Calculations on an O atom (bonded to 1 In, 2 Ga and 1 Zn; 2.61 Å from the defect) at interstitial H (charge -1; as H on metal; nearest metals Zn at 1.7 Å, In at 1.9 Å, Zn at 2.4 Å, In at 3.1 Å and Ga at 3.5 Å) in InGaZnO4 in the amorphous phase with HSE06 on r2SCAN geometries (remark: such values missed their lab check; a learned potential made the glass; usually not the lowest form at this charge; the sign means little, as η is near 1) yield a ¹⁷O quadrupolar coupling constant C_Q of -2.50 MHz.